Crystal & Space group & System & Functional & Remark & Result \\
\hline
Nb6WRh(100) & I4/mmm & 4.6 Å film & DFT-PBEsol & - & density of states within about 0.2 eV of the Fermi level 1.364 states/eV per atom \\
Fe4PtPd2Ni3(110) & P4mm & 3.7 Å film & hybrid DFT (HSE06) & - & density of states within about 0.2 eV of the Fermi level 0.253 states/eV per atom; spin polarisation near the Fermi level -23.32 %; largest spin moment on one atom 3.473 μB \\
YZnRhGe2(100) & I-4m2 & 8.0 Å film & HSE12s & - & density of states within about 0.2 eV of the Fermi level 0.335 states/eV per atom \\
VMoAs4 & Cm & (010) surface, 9.8 Å film & r2SCAN+SOC & - & density of states within about 0.2 eV of the Fermi level 0.435 states/eV per atom \\
CoIn2(101) & I4/mcm & 10.5 Å film & TASK & doubtful & density of states within about 0.2 eV of the Fermi level 0.568 states/eV per atom \\
VRh2 & Pnma & (001) surface, 15.3 Å film & DFT-PBEsol & - & density of states within about 0.2 eV of the Fermi level 0.812 states/eV per atom \\
Sr2PdGe2(010) & C2/m & 6.6 Å film & DFT (LDA) & - & density of states within about 0.2 eV of the Fermi level 0.569 states/eV per atom \\
CoNi2Al4(001) & C2/m & 12.4 Å film & DFT-PBEsol & - & density of states within about 0.2 eV of the Fermi level 0.593 states/eV per atom \\
USiS & P4/nmm & - & DFT-PBEsol & - & density of states within about 0.2 eV of the Fermi level 1.504 states/eV per atom; spin polarisation near the Fermi level 63.65 %; largest spin moment on one atom 1.367 μB \\
NbIr2Cu(100) & I4/mmm & 5.9 Å film & vdW-DF3-opt1 & - & density of states within about 0.2 eV of the Fermi level 0.966 states/eV per atom \\
Pd2Al & - & (001)-oriented slab, about 15 Å thick, with Au for the outermost Pd & vdW-DF3-opt1 & doubtful & density of states within about 0.2 eV of the Fermi level 0.356 states/eV per atom \\
zirconium ditelluride(010) & C2/m & 5.8 Å film & DFT (r2SCAN) & - & density of states within about 0.2 eV of the Fermi level 0.465 states/eV per atom \\